Calculated properties

r2SCAN gives SrAuSi2 in P21/m a CIELAB lightness L* of 74, a CIE a* of 3, a b* value of 1 and a CIE 1976 a,b chroma of 4.

r2SCAN gives Ba2Ir3AuSn4 in P-4m2 a CIELAB lightness L* of 80, a CIE a* of -2, a b* value of 12 and a CIE 1976 a,b chroma of 12.

r2SCAN+rVV10 predicts that Nb$_2$MoSe$_6$ in C2/m has a CIELAB lightness L* of 69, a CIE a* of -2, a b* value of 6 and a CIE 1976 a,b chroma of 6.

r2SCAN+rVV10 predicts that BaAsN in C2/m has a CIELAB lightness L* of 50, a CIE a* of 2, a b* value of -15 and a CIE 1976 a,b chroma of 15.